DFT results

hexagonal Ca$_3$Ni$_5$ (P6$_3$/mmc)
functional: a search for other structures (r2SCAN, from learned potentials' guesses)
height above the crystal of the lowest other structure that a search finds: -8 meV per atom

tetragonal MgOs$_2$O$_6$ (P4$_2$/mnm)
functional: a search for other structures (r2SCAN, from learned potentials' guesses)
height above the crystal of the lowest other structure that a search finds: 37 meV per atom

orthorhombic ThZr$_3$Pt$_4$ (Pmm2)
functional: a search for other structures (r2SCAN, from learned potentials' guesses)
height above the crystal of the lowest other structure that a search finds: -15 meV per atom

Ca3Ni4 (P-6m2)
functional: a search for other structures (r2SCAN, from learned potentials' guesses)
height above the crystal of the lowest other structure that a search finds: -46 meV per atom